Calculated properties

When tetragonal nickel manganese oxide Ni18MnO20 (space group I4/mmm) is calculated with r²SCAN+U, the magnetization M is 0.08 μB per atom.

When hexagonal scandium platinum aluminum silicide Sc3PtAl3Si2 (space group P-62m) is calculated with r2SCAN, the magnetization M is 0.00 μB per atom.

When Fe4CoAl (space group P4/mmm) is calculated with r2SCAN, the magnetization M is 2.01 μB per atom.

When rhombohedral intermetallic Sr2Au6Ga3 (space group R-3c) is calculated with r2SCAN, the magnetization M is 0.00 μB per atom.

We ran r2SCAN on Rh2Al9 (space group P21/c) and found that its magnetization M is 0.00 μB per atom.

When orthorhombic BiIIn2Se4 (space group Pnma) is calculated with r²SCAN+rVV10, the magnetization M is 0.00 μB per atom.

When monoclinic calcium ruthenium iridium oxide Ca2RuIrO6 (space group C2/m) is calculated with r2SCAN, the magnetization M is 0.00 μB per atom.

We ran r2SCAN on orthorhombic sodium aluminum titanium oxide NaAlTiO4 (space group Pmc21) and found that its magnetization M is 0.00 μB per atom.

We ran r2SCAN on Mg2CoH5 (space group P4/nmm) and found that its magnetization M is 0.00 μB per atom.

When PdSbTe (space group P213) is calculated with r2SCAN, the magnetization M is 0.00 μB per atom.

When Cu5O2(PO4)2 (space group P-1) is calculated with r2SCAN, the magnetization M is 0.00 μB per atom.

When Eu5Nb4O15 (space group P-3m1) is calculated with r2SCAN (remark: the magnetic order is undecided), the magnetization M is 0.29 μB per atom.

When trigonal zirconium titanium carbide Zr2TiC3 (space group P-3m1) is calculated with r2SCAN, the magnetization M is 0.00 μB per atom.

We ran r²SCAN+rVV10 on α-cadmium diphosphide and found that its magnetization M is 0.00 μB per atom.

When orthorhombic barium chromium fluoride BaCrF5 (space group P212121) is calculated with r²SCAN+U, the magnetization M is 0.00 μB per atom.

We ran r2SCAN on D019 Fe3Ga and found that its magnetization M is 1.84 μB per atom.

When orthorhombic CuSbSe (space group Pbcn) is calculated with r2SCAN, the magnetization M is 0.00 μB per atom.

When GaGeO3 (space group P-31m) is calculated with r2SCAN, the magnetization M is 0.00 μB per atom.

We ran r2SCAN on orthorhombic Cu2S3Si (space group Cmc21) and found that its magnetization M is 0.00 μB per atom.

When tetragonal magnesium metaborate (space group I-4) is calculated with r2SCAN, the magnetization M is 0.00 μB per atom.

When CuMn2O5 (space group C2/c) is calculated with r²SCAN+U+rVV10, the magnetization M is 0.62 μB per atom.

When orthorhombic Ag2Se2SnTe (space group Cmc21) is calculated with r²SCAN+rVV10, the magnetization M is 0.00 μB per atom.

We ran OFR2 on C15b HfNi5 and found that its magnetization M is 0.00 μB per atom.

We ran r²SCAN+U on β-iron(II) molybdate and found that its magnetization M is 0.00 μB per atom.